DFT results

- α-cristobalite SiO2(101) with 4.9 single silanols per nm², C atom (in C4H12NOSi; bonded to 3 H and N; one of 2 alike) of the adsorbed product of the step O-SiMe2(NMe2)* + N2O → O-SiMe(NMe2)(OMe)* + N2 (earlier: SiMe2(NMe2)2 binds at O-H and loses NMe2 as HNMe2), coverage 0.61 per nm²: r2SCAN+rVV10 (remark: the product may have lower forms) shortest C–H bond length 1.09 Å, longest C–H bond 1.10 Å, interatomic distance between bonded C and N atoms 1.47 Å, vertical position with respect to the top non-H surface atom prior to adsorption 1.7 Å
- bare Ru(0001), C atom (bonded to 2 H, O and C) of intact adsorbed SiMe3(OEt), coverage 0.99 per nm²: r2SCAN+rVV10 (remark: at best metastable, as a reacted form is lower) shortest C–H bond length 1.10 Å, longest C–H bond 1.11 Å, interatomic distance between bonded C and O atoms 1.44 Å, bond length d(C-C) 1.50 Å, vertical position with respect to the top non-H surface atom prior to adsorption 2.9 Å